formula	case	method	remark	E(+2/0) − Ev, m-HfO₂ [eV]
Si on Hf's site near the interface of monoclinic HfO2(001) on amorphous SiO2	0.4 Å from interface 2 on the m-HfO₂ side, 7-fold O-coordinated site	r2SCAN	one site in one model; involves a charge at which the stack's own anions bond to each other; the same calculation in HSE06 missed its lab check	0.47